intermediate in the aqueous cleavage of the Si-Br bond of Si(SiH3)3-Br (a cluster model of silicon after a halogen's etch) by F⁻, 1 further explicit water, etchant at 1 mol/L, associative path; at this point: adduct; ωB97M-V/SMD//B3LYP-D4; Si-Br Wiberg bond order (bond to the leaving group) 0.23; intrinsic atomic orbital charge on the central Si 0.46 e; intrinsic atomic orbital charge on the leaving Br -0.71 e; Si-F Wiberg bond order (new bond) 0.48
intermediate in the aqueous cleavage of the Si-Br bond of Si(SiH3)3-Br (a cluster model of silicon after a halogen's etch) by HF2⁻, 4 further explicit waters, etchant at 1 mol/L, associative path; at this point: adduct; ωB97M-V/SMD//B3LYP-D4; Si-Br Wiberg bond order (bond to the leaving group) 0.30; intrinsic atomic orbital charge on the central Si 0.39 e; intrinsic atomic orbital charge on the leaving Br -0.67 e; Si-F Wiberg bond order (new bond) 0.41